Computed values

Calculations on AgAuGa4In2La2 (C2) (-0.8% biaxial strain in the (001) plane) with PET-OMat-S (machine-learned potential) yield a strain energy E_s of 1.159 meV/atom and a mean in-plane normal stress in the tension-positive convention of -1.010 GPa.

Calculations on CdMgSSe (Pmm2) (-0.75% biaxial strain in the (001) plane) with DFT-r2SCAN yield a strain energy E_s of 1.029 meV/atom and a mean in-plane normal stress in the tension-positive convention of -1.090 GPa.

Calculations on AuKSe2 (P4/mbm) (-1% biaxial strain in the (100) plane) with PET-MAD-S 1.6 (machine-learned potential) yield a strain energy E_s of 1.052 meV/atom and a mean in-plane normal stress in the tension-positive convention of -0.652 GPa.

With DFT-PBEsol, we obtain for Ca2SSe2Sn (Imm2) (+2.25% biaxial strain in the (001) plane) a strain energy E_s of 8.073 meV/atom and a mean in-plane normal stress in the tension-positive convention of 2.228 GPa.

With r2SCAN+D3(BJ), we obtain for AtO2Sb (Cmcm) (-1% biaxial strain in the (001) plane) a strain energy E_s of 2.436 meV/atom and a mean in-plane normal stress in the tension-positive convention of -2.034 GPa.

Calculations on AlAs3Ga2InSb (Cm) (+2% biaxial strain in the (100) plane) with PET-OMat-S (machine-learned potential) yield a strain energy E_s of 7.876 meV/atom and a mean in-plane normal stress in the tension-positive convention of 2.274 GPa.

Calculations on AlAs5Ga2In2 (I-4m2) (+1.6% biaxial strain in the (001) plane) with DFT-PBEsol yield a strain energy E_s of 3.565 meV/atom and a mean in-plane normal stress in the tension-positive convention of 1.414 GPa.

Calculations on NbCo2Zn (Fm-3m) (+1.2% biaxial strain in the (001) plane) with DFT-HSE06 (remark: doubtful) yield a strain energy E_s of 2.538 meV/atom and a mean in-plane normal stress in the tension-positive convention of 2.478 GPa.

Calculations on InAl2P3 (I-4m2) (+3% uniaxial strain along [001], other dimensions held) with DFT-r2SCAN yield a strain energy E_s of 7.400 meV/atom and a uniaxial normal stress (compression negative) of 3.575 GPa.

Calculations on O4SiTi (I-4) (+1.5% biaxial strain in the (001) plane) with rigid-ion Morse (force field) yield a strain energy E_s of 2.435 meV/atom and a mean in-plane normal stress in the tension-positive convention of 1.293 GPa.

Calculations on Mg3O4Zn (R-3m) (+1.6% uniaxial strain along [1-100], other dimensions held) with rigid-ion Morse (force field) yield a strain energy E_s of 2.274 meV/atom and a uniaxial normal stress (compression negative) of 4.771 GPa.

With N12, we obtain for STeZn2 (P3m1) (+3% uniaxial strain along [0001]) a strain energy E_s of 6.338 meV/atom and a uniaxial normal stress (compression negative) of 3.044 GPa.

With DFT-HSE06, we obtain for InGa3As2Sb2 (R3m) (+3% biaxial strain in the (11-20) plane, other dimensions held) a strain energy E_s of 20.67 meV/atom and a mean in-plane normal stress in the tension-positive convention of 3.651 GPa.

Calculations on As2CaLaPd2 (P-3m1) (+2.4% uniaxial strain along [11-20]) with HSE12s+SOC (remark: doubtful) yield a strain energy E_s of 4.157 meV/atom.

Calculations on B1 SSc (-2.25% uniaxial strain along [001], other dimensions held) with PET-MAD-S 1.6 (machine-learned potential) yield a strain energy E_s of 7.358 meV/atom and a uniaxial normal stress (compression negative) of -6.198 GPa.

Calculations on wurtzite CdS (P63mc) (-0.5% uniaxial strain along [1-100]) with Stillinger-Weber (force field) yield a strain energy E_s of 0.204 meV/atom and a uniaxial normal stress (compression negative) of -0.531 GPa.

Calculations on Bi2CaHfO6 (R3) (-2.4% biaxial strain in the (0001) plane) with DFT-PBEsol yield a strain energy E_s of 12.53 meV/atom and a mean in-plane normal stress in the tension-positive convention of -5.749 GPa.

Calculations on PbTe (P63/mmc) (-0.8% uniaxial strain along [11-20]) with DFT (LDA) yield a strain energy E_s of 0.136 meV/atom and a uniaxial normal stress (compression negative) of -0.209 GPa.

Calculations on CaIn2SnO6 (R3) (-0.75% biaxial strain in the (10-10) plane) with DFT-PBEsol yield a strain energy E_s of 1.004 meV/atom and a mean in-plane normal stress in the tension-positive convention of -1.654 GPa.

Calculations on Ag4KRb3Se4 (I4mm) (+1.8% shear strain between [001] and [110]) with DFT-PBEsol yield a strain energy E_s of 0.285 meV/atom and a shearing stress of 0.190 GPa.

Calculations on SeTe7Zn8 (P3m1) (-2% biaxial strain in the (10-10) plane) with Stillinger-Weber (force field) yield a strain energy E_s of 6.462 meV/atom and a mean in-plane normal stress in the tension-positive convention of -1.947 GPa.

With DFT-PBEsol, we obtain for HgMoO4 (C2/c) (+2.4% biaxial strain in the (100) plane) a strain energy E_s of 3.692 meV/atom and a mean in-plane normal stress in the tension-positive convention of 1.732 GPa.

With r2SCAN+D4, we obtain for AgCl4Cu3 (I-42m) (+0.8% biaxial strain in the (001) plane) a strain energy E_s of 0.136 meV/atom and a mean in-plane normal stress in the tension-positive convention of 0.138 GPa.

With vdW-DF3-opt2, we obtain for Al5C3N (P63mc) (-0.5% uniaxial strain along [11-20]) a strain energy E_s of 0.271 meV/atom and a uniaxial normal stress (compression negative) of -1.432 GPa.

Calculations on Ge2PbSi8Sn (P1) (+1.2% biaxial strain in the (010) plane) with DFT-PBEsol yield a strain energy E_s of 3.140 meV/atom and a mean in-plane normal stress in the tension-positive convention of 1.817 GPa.

Calculations on AgCuSSiTe3Zn (P1) (+0.8% biaxial strain in the (001) plane) with MACE-MPA-0 (machine-learned potential) yield a strain energy E_s of 0.497 meV/atom and a mean in-plane normal stress in the tension-positive convention of 0.370 GPa.

Calculations on tetragonal O2Zr (+2% uniaxial strain along [001]) with MS-B86bl yield a strain energy E_s of 2.803 meV/atom and a uniaxial normal stress (compression negative) of 4.253 GPa.

With DFT-PBEsol, we obtain for Al5As5GaSb (P3m1) (-4.5% biaxial strain in the (0001) plane, other dimensions held) a strain energy E_s of 55.35 meV/atom and a mean in-plane normal stress in the tension-positive convention of -9.081 GPa.

Calculations on Na2HgSiS4 (I-42m) (-4.5% uniaxial strain along [110], other dimensions held) with DFT (LDA) yield a strain energy E_s of 12.84 meV/atom and a uniaxial normal stress (compression negative) of -3.811 GPa.

Calculations on Ba4P2O (Cmce) (+0.5% biaxial strain in the (001) plane) with DFT-r2SCAN yield a strain energy E_s of 0.291 meV/atom and a mean in-plane normal stress in the tension-positive convention of 0.295 GPa.

With PET-MAD-S 1.6 (machine-learned potential), we obtain for CMgN2 (R-3m) (-3% uniaxial strain along [11-20], other dimensions held) a strain energy E_s of 4.550 meV/atom and a uniaxial normal stress (compression negative) of -4.662 GPa.

With DFT-r2SCAN, we obtain for Ge7Si3 (R3m) (+0.8% biaxial strain in the (11-20) plane) a strain energy E_s of 1.619 meV/atom and a mean in-plane normal stress in the tension-positive convention of 1.462 GPa.